DFT results

| Compound | Symmetry | Functional | Result |
|---|---|---|---|
| RbNi(CN)2Cl | I4/mmm | r2SCAN | pressure derivative of the band gap -120 meV/GPa; calculated bandgap volume deformation potential αV 3.27 eV; calculated volume deformation potential of the minimum direct band gap 2.57 eV; relative change in magnetic moment per unit volumetric strain, (dM/M)/(dV/V) 0.04; bulk modulus 27.3 GPa |
| Y2OTe2 | Ibam | r²SCAN+rVV10 | pressure derivative of the band gap -54.1 meV/GPa; calculated bandgap volume deformation potential αV 3.77 eV; calculated volume deformation potential of the minimum direct band gap 3.73 eV; bulk modulus 69.7 GPa |
| AuOF | R-3 | r2SCAN | pressure derivative of the band gap 64.9 meV/GPa; calculated bandgap volume deformation potential αV -2.31 eV; calculated volume deformation potential of the minimum direct band gap -1.84 eV; bulk modulus 35.6 GPa |
| C10H15NO2S | P21 | r²SCAN+rVV10 | pressure derivative of the band gap -115 meV/GPa; calculated bandgap volume deformation potential αV 1.27 eV; calculated volume deformation potential of the minimum direct band gap 1.08 eV; bulk modulus 11.1 GPa |